{"formula": "W (110), bare", "case": "reaction CF3C2H4SH → C3H4F3S* + H* (by C-H scission), A = 1.13 nm² per cell", "xc": "optB88-vdW//r²SCAN+rVV10", "remark": "not checked against measurements", "reaction energy (from the separated reactants to the adsorbed products, with the surface annealed) [eV]": -2.05}
{"formula": "gaseous SiH2(iBu)", "case": "name: dihydrido(isobutyl)silicon", "xc": "ωB97M-V//ωB97X-D3(BJ)", "Si 3p share of the orbital emptied by vertical ionization [%]": 74, "Si 3s share of the orbital emptied by vertical ionization [%]": 9, "H 1s share of the orbital emptied by vertical ionization [%]": 8, "C 2p share of the orbital emptied by vertical ionization [%]": 5, "root-mean-square radius of the orbital emptied by vertical ionization [Å]": 1.7}
{"formula": "substitutional Sb at the Mo site 1.5 Å below the Si-terminated Mo3Si(110) surface", "case": "Sb moves off-site on relaxation", "xc": "r²SCAN+rVV10 on rescaled rev-vdW-DF2 geometries", "remark": "the same calculation in rev-vdW-DF2 missed its lab check on pure metals", "substitution energy (Sb taken from gaseous SbH3 minus 3/2 H2, Mo returned to solid Mo) [eV]": -0.35, "segregation energy (from the like site 4.1 Å deep, negative if this site is favored) [eV]": -2.17}
{"formula": "polar orthorhombic (Pca21) Hf0.5Zr0.5O2 with Ga on 6.25% of the cation sites and compensating vacancies on 1.56% of the O sites", "case": "(001) film, +1% biaxial strain, one Hf15Zr15Ga2O63 SQS", "xc": "DFT-LDA", "remark": "not checked against measurements", "computed band gap (counting any defect levels) [eV]": 3.52}
{"formula": "perovskite LaAlO3", "case": "(111) film at 0% biaxial strain, space group C2/c, pseudocubic axes a ≤ b ≤ c", "xc": "r²SCAN+rVV10", "remark": "this method missed its lab check; its symmetry isn't settled; r2SCAN+rVV10 missed a lab check of how strain shifts anatase's soft mode", "soft-mode frequency along a [cm-1]": 177, "soft-mode frequency along b [cm-1]": 172, "soft-mode frequency along c [cm-1]": 172, "soft-mode share of the ionic permittivity along a": 0.78, "soft-mode share of the ionic permittivity along b": 0.42, "soft-mode share of the ionic permittivity along c": 0.42}
{"formula": "[Al(H2O)6]³⁺ + H3SiO4⁻ ⇌ [Al(H3SiO4)(H2O)5]²⁺ + H2O in water", "case": "ligand, in any protonation state: silicate", "xc": "PBE0-D3(BJ)/SMD//B3LYP-D4 with 12 explicit outer waters", "remark": "the same calculation in ωB97M-V/SMD missed its lab check; the method's mean absolute error on like measurements is 2.2 log units", "log10 of the binding constant at 25 °C": 4.3}
{"formula": "wurtzite ZnO", "sg": "P63mc", "case": "Ga on Zn's site, charge +1, atom: Zn with 4 O at 1.95 to 2.03 Å, 3.3 Å from the defect", "xc": "r²SCAN ΔSCF", "remark": "such values missed their lab check, which had only other elements", "core-level Zn 2p binding-energy shift (relative to the perfect crystal) [eV]": 0.55, "initial-state part of the Zn 2p shift (relative to the perfect crystal) [eV]": 0.54, "final-state (screening) part of the Zn 2p shift (relative to the perfect crystal) [eV]": 0.01}
{"formula": "the aqueous cleavage of the Si-H bond of Si(OSiH3)3-H (a cluster model of silicon's native oxide) by HF2⁻", "case": "3 further explicit waters, etchant at 1 mol/L, associative path", "xc": "ωB97M-V/SMD//B3LYP-D4", "remark": "this method missed its lab check", "gas-phase electronic part of the Gibbs energy barrier at 25 °C [kJ/mol]": -42.2, "continuum solvation part of the Gibbs energy barrier at 25 °C [kJ/mol]": 55.4, "zero-point part of the Gibbs energy barrier at 25 °C [kJ/mol]": 4.6, "thermal enthalpy part of the Gibbs energy barrier at 25 °C [kJ/mol]": -1.2, "entropic (-TΔS) part of the Gibbs energy barrier at 25 °C [kJ/mol]": 61.7}
{"formula": "H-H bond scission in adsorbed H2 to give 2 H* on Mo(321)", "xc": "RPBE//rev-vdW-DF2", "remark": "not checked against measurements", "reaction energy (each species adsorbed separately) [eV]": -1.10}
{"formula": "amorphous HfO2 surface bearing 6.7 OH groups per nm²", "case": "reaction OH* + BuNH2 → C4H10N* + H2O (BuNH2 = butylamine), A = 1.19 nm² per cell", "xc": "HSE06-D3(BJ)//r²SCAN+rVV10", "remark": "r2SCAN+rVV10 missed its lab check on barriers; one patch of a glass that a learned potential made", "activation barrier (from the adsorbed state) [eV]": 1.25, "transition-state energy (relative to the separated reactants) [eV]": -0.32}
{"formula": "Al2O3 on cation-terminated In0.5Ga0.5As(001)", "case": "In atom (bonded to 3 As at 2.57 to 2.58 Å; 3.1 Å from the defect's centre; 3.7 Å into the In0.5Ga0.5As from the interface) at an As vacancy (charge +1; 1.9 Å into the In0.5Ga0.5As from the interface) in a stack", "xc": "PBEsol ΔSCF on HSE06 geometries", "remark": "atoms' shifts narrowly missed their lab check; one small model of the interface; the alloy is an ordered stand-in", "final-state (screening) part of the In 3d shift (relative to the same atom without the defect) [eV]": -0.05}
{"formula": "ferroelectric t-PbTiO3(001) (P4mm) between (001)-oriented vanadium plates with no voltage across them", "case": "16 cation planes thick, ending in TiO2 below and PbO above, bcc V strained to fit the film, abrupt single-domain model, polarized toward the top interface, at the interface that the polarization points away from", "xc": "r²SCAN+rVV10", "remark": "not checked against measurements; the electrode is strained by up to 7.9%", "areal density of contacts from the film's O to the electrode's V [per nm²]": 13.3, "shortest length of contacts from the film's O to the electrode's V [Å]": 1.89, "mean length of contacts from the film's O to the electrode's V [Å]": 1.89, "areal density of contacts from the film's Ti to the electrode's V [per nm²]": 26.6, "shortest length of contacts from the film's Ti to the electrode's V [Å]": 3.03, "mean length of contacts from the film's Ti to the electrode's V [Å]": 3.03}
{"formula": "a-Si3N4 surface bearing 4.3 NH2 groups and 4.3 NH groups per nm²", "case": "(1,3-cyclohexadiene)(p-cymene)ruthenium adsorbed on a full inhibitor layer of acetic acid (bound by AcOH + NH2* → C2H3O2* + NH3; 4.3 per nm²), less one molecule per cell,, in-plane cell area 1.16 nm², pressure of the gas 10 Pa", "xc": "transition-state theory on r²SCAN+rVV10", "remark": "not checked against measurements; one patch of a glass that a learned potential made; the slab has a lower form; with estimated vibrations", "log10 of the equilibrium fractional coverage by the intact molecule, ignoring reactions (250 °C)": -5.6}
{"formula": "surface pair a-Si3N4 (NH2 at 4.3 nm⁻², NH at 4.3 nm⁻²) versus a-SiO2 (OH at 4.1 nm⁻²)", "case": "initial uptake of tetrakis(ethylmethylamido)hafnium with no inhibitor, at 10 Pa precursor", "xc": "transition-state theory on optB88-vdW//r²SCAN+rVV10 (no better than guessing on published processes)", "remark": "r2SCAN+rVV10 missed its lab check on sticking probabilities; first steps on ideal surfaces, not a film's selectivity; one patch of a glass that a learned potential made; the slab has a lower form; this approach missed its lab check on selectivity; uptake on SiO2 may be too high", "log10 of the uptake rate on Si3N4 over that on SiO2 (150 °C)": 0.0, "log10 of the uptake rate on Si3N4 over that on SiO2 (250 °C)": -0.3, "log10 of the uptake rate on Si3N4 over that on SiO2 (350 °C)": -1.3}
{"formula": "amorphous InGaZnO4 cooled from the melt at 3 K/ps", "case": "O atom (bonded to 2 In and 2 Ga at 1.86 to 2.16 Å), pristine, quenched model 5", "xc": "DFT (r2SCAN)", "remark": "such values missed their lab check; a learned potential made the glass", "quadrupole coupling C_Q of ¹⁷O [MHz]": -3.03, "field-gradient asymmetry η": 0.49}
{"formula": "anatase TiO2 with 1 Zn for Ti and 1 O vacancy in 16 formula units", "case": "lowest arrangement found, stress-free, space group Pm", "xc": "r²SCAN+rVV10", "remark": "not checked against measurements", "share of O in the valence band edge": 0.79, "share of Zn in the valence band edge": 0.15, "share of Ti in the valence band edge": 0.07, "share of Ti in the conduction band edge": 0.97}